Computed values

## AlN, Ti–Li complex (Ti(Al)–Li(Al)), charge 0, spin 1/2, about Cs symmetry, nucleus: Al with 4 N at 1.87 to 1.91 Å, 1.89 Å from the atom with the most spin, mean of 2 alike
HSE06 results
aluminum-27 nuclear quadrupole coupling eQV_zz/h: 5.39 MHz
ηQ: 0.41
atomic spin population (Voronoi partitioning): -0.003 electrons
PAW-sphere s spin population of the atom: -0.003 electrons
p-projected spin magnetization within the atom's PAW sphere: -0.005 electrons
d-orbital spin population in the atom's PAW sphere: 0.003 electrons

## alpha-Al2O3 (space group R-3c), Co on Al's site, charge -1, spin 3/2, about C3 symmetry, nucleus: Al with 6 O at 1.83 to 2.02 Å, 2.78 Å from the atom with the most spin, mean of 3 alike
r2SCAN on HSE06 geometries results
aluminum-27 nuclear quadrupole coupling eQV_zz/h: 1.76 MHz
atomic spin population (Voronoi partitioning): -0.001 electrons